Calculated properties

## cubic ordered Mg$_{0.75}$Cd$_{0.25}$Te [P$\bar{4}$3m], tin at the tellurium position, ordered structure, atoms exchanged with the bulk elements
HSE06 results
remark: not checked against measurements
ΔH$_{f}$ (E$_{F}$ = E$_{VBM}$ + E$_{g}$/2): 3.76 eV
most stable charge state with the Fermi level at midgap: 0.00 e
formation energy (charge +4, Fermi level at VBM): 0.84 eV
formation energy (charge +2, Fermi level at VBM): 1.76 eV
formation energy (charge 0, Fermi level at VBM): 3.76 eV
formation energy (charge -1, Fermi level at VBM): 5.46 eV

## normal spinel Al$_{2}$MgO$_{4}$, cerium at the aluminum position, each chemical potential set to the energy per atom of the pure element
HSE06 results
remark: a hybrid suits this metal reservoir poorly; not checked against measurements
ΔH$_{f}$ (E$_{F}$ = E$_{VBM}$ + E$_{g}$/2): 1.70 eV
most stable charge state with the Fermi level at midgap: 1 e
formation energy (charge +1, Fermi level at VBM): -1.89 eV
formation energy (charge 0, Fermi level at VBM): 1.94 eV
formation energy (charge -1, Fermi level at VBM): 9.04 eV

## triclinic ordered GeSe$_{0.75}$S$_{0.25}$ [P$\bar{1}$], phosphorus at the selenium position, ordered alloy phase, 2i site with 3 Ge in the first coordination shell, ⟨d⟩ = 2.56 Å, atoms exchanged with pure-element reservoirs
r2SCAN+rVV10 with HSE06 band edges results
remark: not checked against measurements
ΔH$_{f}$ (E$_{F}$ = E$_{VBM}$ + E$_{g}$/2): 0.82 eV
most stable charge state with the Fermi level at midgap: -1 e

## CuAu-ordered Ga$_{0.5}$Al$_{0.5}$As [P$\bar{4}$m2], niobium at the aluminum position, ordered structure, atoms exchanged with the bulk elements
HSE06 results
remark: a hybrid suits this metal reservoir poorly; not checked against measurements
ΔH$_{f}$ (E$_{F}$ = E$_{VBM}$ + E$_{g}$/2): 2.08 eV
most stable charge state with the Fermi level at midgap: 0.00 e
formation energy (charge +2, Fermi level at VBM): 1.56 eV
formation energy (charge +1, Fermi level at VBM): 1.56 eV
formation energy (charge 0, Fermi level at VBM): 2.08 eV

## rhombohedral TiBaO$_{3}$ [R3m], silver at the titanium position, each chemical potential set to the energy per atom of the pure element
HSE06 results
remark: a hybrid suits this metal reservoir poorly; not checked against measurements
ΔH$_{f}$ (E$_{F}$ = E$_{VBM}$ + E$_{g}$/2): 10.22 eV
most stable charge state with the Fermi level at midgap: -3 e
formation energy (charge +1, Fermi level at VBM): 11.70 eV
formation energy (charge -1, Fermi level at VBM): 13.24 eV
formation energy (charge -2, Fermi level at VBM): 14.49 eV
formation energy (charge -3, Fermi level at VBM): 16.46 eV

## cubic Sc$_{2}$O$_{3}$ [Ia$\bar{3}$], interstitial nitrogen, each chemical potential set to the energy per atom of the pure element
r2SCAN with HSE06 band edges results
remark: a lower state may be missing; not checked against measurements
ΔH$_{f}$ (E$_{F}$ = E$_{VBM}$ + E$_{g}$/2): 4.31 eV
most stable charge state with the Fermi level at midgap: -1 e

## cubic ordered Mg$_{0.125}$Zn$_{0.875}$Se [F$\bar{4}$3m], manganese at the magnesium position, ordered structure, atoms exchanged with the bulk elements
rev-vdW-DF2 with HSE06 band edges results
remark: not checked against measurements
ΔH$_{f}$ (E$_{F}$ = E$_{VBM}$ + E$_{g}$/2): 1.63 eV
most stable charge state with the Fermi level at midgap: 0.00 e

## cubic ordered In$_{0.25}$Al$_{0.75}$As [P$\bar{4}$3m], nitrogen at the arsenic position, ordered structure, atoms exchanged with the bulk elements
rev-vdW-DF2 with HSE06 band edges results
remark: not checked against measurements
ΔH$_{f}$ (E$_{F}$ = E$_{VBM}$ + E$_{g}$/2): 0.00 eV
most stable charge state with the Fermi level at midgap: 0.00 e

## B1 PbSe, hafnium at the lead position, each chemical potential set to the energy per atom of the pure element
r2SCAN+rVV10 with HSE06 band edges results
remark: not checked against measurements
ΔH$_{f}$ (E$_{F}$ = E$_{VBM}$ + E$_{g}$/2): -2.15 eV
most stable charge state with the Fermi level at midgap: 2 e

## monoclinic ordered In$_{0.125}$Al$_{0.875}$N [Cm], barium at the indium position, ordered structure, atoms exchanged with the bulk elements
rev-vdW-DF2 with HSE06 band edges results
remark: not converged with the cell's size; not checked against measurements
ΔH$_{f}$ (E$_{F}$ = E$_{VBM}$ + E$_{g}$/2): 3.49 eV
most stable charge state with the Fermi level at midgap: -1 e

## orthorhombic ordered Mg$_{0.5}$Zn$_{0.5}$O [Pmc2$_{1}$], indium at the zinc position, ordered structure, atoms exchanged with the bulk elements
rev-vdW-DF2 with HSE06 band edges results
remark: not checked against measurements
ΔH$_{f}$ (E$_{F}$ = E$_{VBM}$ + E$_{g}$/2): -0.17 eV
most stable charge state with the Fermi level at midgap: 1 e

## zinc-blende GaSb [F-43m], Ca on Ga's site, with the pure elements as reservoirs
rev-vdW-DF2 with HSE06 band edges results
remark: an unsure finite-size correction; not checked against measurements
ΔH$_{f}$ (E$_{F}$ = E$_{VBM}$ + E$_{g}$/2): -0.10 eV
most stable charge state with the Fermi level at midgap: -1 e

## cubic ordered In$_{0.25}$Al$_{0.75}$P [P$\bar{4}$3m], erbium at the indium position, ordered structure, atoms exchanged with the bulk elements
r2SCAN with HSE06 band edges results
remark: the guest's 4f shell is frozen; not checked against measurements
ΔH$_{f}$ (E$_{F}$ = E$_{VBM}$ + E$_{g}$/2): -0.90 eV
most stable charge state with the Fermi level at midgap: 0.00 e

## cubic La$_{2}$O$_{3}$ [Ia$\bar{3}$], interstitial palladium, best-case growth conditions for incorporation, μ_Pd = 0 eV with the elemental standard state as zero
r2SCAN with HSE06 band edges results
remark: a lower state may be missing; not checked against measurements
ΔH$_{f}$ (E$_{F}$ = E$_{VBM}$ + E$_{g}$/2): 2.21 eV

## cubic ordered ZnSe$_{0.25}$S$_{0.75}$ [P$\bar{4}$3m], fluorine at the sulfur position, ordered structure, atoms exchanged with the bulk elements
rev-vdW-DF2 with HSE06 band edges results
remark: not checked against measurements
ΔH$_{f}$ (E$_{F}$ = E$_{VBM}$ + E$_{g}$/2): -0.94 eV
most stable charge state with the Fermi level at midgap: 1 e

## rhombohedral YOF [R$\bar{3}$m], gold at the yttrium position, each chemical potential set to the energy per atom of the pure element
rev-vdW-DF2 with HSE06 band edges results
remark: not checked against measurements
ΔH$_{f}$ (E$_{F}$ = E$_{VBM}$ + E$_{g}$/2): 10.38 eV
most stable charge state with the Fermi level at midgap: -2 e

## InAlP2 [P-4m2], interstitial K, with the pure elements as reservoirs
HSE06 results
remark: a lower state may be missing; not checked against measurements
ΔH$_{f}$ (E$_{F}$ = E$_{VBM}$ + E$_{g}$/2): 2.83 eV
most stable charge state with the Fermi level at midgap: 1 e
formation energy (charge +1, Fermi level at VBM): 1.69 eV

## cubic ordered Ga$_{0.75}$Al$_{0.25}$P [P$\bar{4}$3m], gold at the aluminum position, ordered structure, atoms exchanged with the bulk elements
HSE06 results
remark: not checked against measurements
ΔH$_{f}$ (E$_{F}$ = E$_{VBM}$ + E$_{g}$/2): 2.87 eV
most stable charge state with the Fermi level at midgap: -1 e
formation energy (charge +1, Fermi level at VBM): 3.03 eV
formation energy (charge 0, Fermi level at VBM): 3.24 eV
formation energy (charge -1, Fermi level at VBM): 4.01 eV
formation energy (charge -2, Fermi level at VBM): 5.17 eV

## MgZn3Se4 [P-43m], Co on Zn's site, an ordered alloy, with the pure elements as reservoirs
r2SCAN with HSE06 band edges results
remark: not checked against measurements
ΔH$_{f}$ (E$_{F}$ = E$_{VBM}$ + E$_{g}$/2): 1.15 eV
most stable charge state with the Fermi level at midgap: 0.00 e

## monoclinic Al$_{7}$BN$_{8}$ [Cm], bismuth at the aluminum position, chemically ordered alloy, 4b position with a first shell of 4 N at a mean radius of 1.88 Å, growth most favourable to this defect, μ − μ$_{element}$ = 0 eV for Bi and -2.23 eV for Al
r2SCAN with HSE06 band edges results
remark: the host itself is unstable; the chemical potentials are unsure; not checked against measurements
ΔH$_{f}$ (E$_{F}$ = E$_{VBM}$ + E$_{g}$/2): 4.97 eV

## monoclinic As$_{2}$Se$_{3}$ [C2/m], rhodium at the arsenic position, 4i lattice site bonded to 6 Se, mean bond length 2.68 Å, formation energies referenced to the elements in their standard phases
rev-vdW-DF2 with HSE06 band edges results
remark: not checked against measurements
ΔH$_{f}$ (E$_{F}$ = E$_{VBM}$ + E$_{g}$/2): -0.70 eV
most stable charge state with the Fermi level at midgap: 0.00 e

## cubic ordered Ga$_{0.875}$Al$_{0.125}$As [F$\bar{4}$3m], bismuth at the aluminum position, ordered structure, atoms exchanged with the bulk elements
r2SCAN with HSE06 band edges results
remark: not checked against measurements
ΔH$_{f}$ (E$_{F}$ = E$_{VBM}$ + E$_{g}$/2): 2.92 eV
most stable charge state with the Fermi level at midgap: 1 e

## tetragonal SnZn$_{2}$O$_{4}$ [P4$_{1}$22], barium at the zinc position, substitutional on Wyckoff site 4c, surrounded by 4 oxygen atoms at a mean 1.99 Å, atoms taken from and returned to the pure elements
rev-vdW-DF2 with HSE06 band edges results
remark: not converged with the cell's size; not checked against measurements
ΔH$_{f}$ (E$_{F}$ = E$_{VBM}$ + E$_{g}$/2): -1.22 eV
most stable charge state with the Fermi level at midgap: 0.00 e

## ferroelectric TaLiO$_{3}$, interstitial iron, each chemical potential set to the energy per atom of the pure element
r2SCAN with HSE06 band edges results
remark: a lower state may be missing; the guest may have taken a host atom's site; not checked against measurements
ΔH$_{f}$ (E$_{F}$ = E$_{VBM}$ + E$_{g}$/2): -0.86 eV
most stable charge state with the Fermi level at midgap: 3 e